Calculated properties

r²SCAN+U shifted to the HSE06 gap gives Cs₂KUBr₆ [Fm-3m] a refractive index at long wavelengths of 1.70, an electronic permittivity of 2.90, a refractive index at 589 nm of 1.75, an onset of direct absorption at 1 per μm of 2.91 eV, a theoretical onset above band gap of 0.23 eV and an onset of direct absorption at 10 per μm of 3.18 eV.